Computed values

compound, functional, result
the (11-23) twin boundary in WC-type TaN, r²SCAN, "min. N-N interatomic distance, d_min 2.62 Å; minimum N-Ta distance 1.95 Å; min. Ta-Ta interatomic distance, d_min 2.83 Å"
Σ5 (430)/(100)[001] asymmetric tilt grain boundary in rock-salt TiN, r²SCAN, "min. N-N interatomic distance, d_min 2.77 Å; minimum N-Ti distance 1.94 Å; min. Ti-Ti interatomic distance, d_min 2.82 Å"